compound, case, method, remark, "ε_∞,aa", optical dielectric constant along the b axis, optical-frequency dielectric constant for E ∥ c
perovskite-phase SrTiO3, "(111) film clamped to the lattice of LaNiO3, space group C2/m, pseudocubic axes a ≤ b ≤ c", LDA, the same calculation in PBEsol on the r2SCAN+rVV10 structure missed its lab check, 6.27, 6.37, 6.37
"Sn-doped Sr2TiO4 (Ruddlesden-Popper phase, 2 Ti replaced per 4 formula units)", "lowest arrangement found, stress-free, space group P21/c, the ideal Ruddlesden-Popper cell's axes a ≤ b", LDA, the same calculation in PBEsol on the r2SCAN+rVV10 structure missed its lab check, 4.36, 4.36, 4.40
Ba2TiO4 in the Ruddlesden-Popper structure, "(001) film at +2% biaxial strain, space group Cmcm, the ideal Ruddlesden-Popper cell's axes a ≤ b", PBEsol on r2SCAN+rVV10 geometries, this method missed its lab check, 4.95, 4.95, 4.97
rutile TiO2 with 2 Al for Ti and 1 O vacancy in 16 formula units, "lowest arrangement found, (101) film at -1% biaxial strain, space group P1, the ideal rutile cell's axes", PBEsol on r2SCAN+rVV10 geometries, this method missed its lab check; the rutile cell can't hold a distortion that may lower it; for one orientation of the dopants, 6.29, 6.27, 7.66
anatase TiO2 with 1 Ba for Ti and 1 O vacancy in 16 formula units, "lowest arrangement found, stress-free, space group P1, the ideal anatase cell's axes a ≤ b", PBEsol, the same calculation in PBEsol on the r2SCAN+rVV10 structure missed its lab check; the anatase cell is partly reconstructed, 6.51, 6.18, 5.92
anatase TiO2 with 2 Sc for Ti and 1 O vacancy in 16 formula units, "lowest arrangement found, stress-free, space group Pm, the ideal anatase cell's axes a ≤ b", PBEsol on r2SCAN+rVV10 geometries, this method missed its lab check, 6.34, 6.05, 5.77
TiO2 (structure type: anatase), "(101) thin film, +1% in-plane biaxial strain, C2/m, in the ideal anatase cell setting", PBEsol, the same calculation in PBEsol on the r2SCAN+rVV10 structure missed its lab check, 6.96, 6.76, 6.29
"SrTiO3 (perovskite, 8 f.u. cell, 6 Ca in place of Sr)", "single SQS realization in space group P42mc, no external stress, a ≤ b ≤ c in the pseudocubic frame", PBEsol, the same calculation in PBEsol on the r2SCAN+rVV10 structure missed its lab check, 6.06, 6.06, 5.63
anatase TiO2 with 1 Sc for Ti and 1 V for Ti in 16 formula units, "lowest arrangement found, stress-free, space group P1, the ideal anatase cell's axes a ≤ b", LDA, the same calculation in PBEsol on the r2SCAN+rVV10 structure missed its lab check, 6.82, 6.66, 6.25
"(In, Sb) co-doped rutile TiO2 with 1 In and 1 Sb on Ti sites in 8 formula units", "minimum-energy configuration among those examined, no residual stress, sp. gr. Cm, rutile parent-cell axes (a ≤ b)", PBEsol on r2SCAN+rVV10 geometries, this method missed its lab check, 6.24, 6.24, 7.29
perovskite-type CaTiO3 in which tantalum replaces 1 of the titanium atoms and nitrogen replaces 1 of the oxygen atoms in 8 formula units, "most stable configuration found, fully relaxed, P1 symmetry, pseudocubic a ≤ b ≤ c", PBEsol on r2SCAN+rVV10 geometries, this method missed its lab check, 6.16, 6.21, 6.60
rutile TiO2 with 4 Ga for Ti and 2 O vacancies in 8 formula units, "lowest arrangement found, stress-free, space group P1, the ideal rutile cell's axes a ≤ b", LDA, the same calculation in PBEsol on the r2SCAN+rVV10 structure missed its lab check; the rutile cell is probably only metastable, 5.10, 5.16, 5.78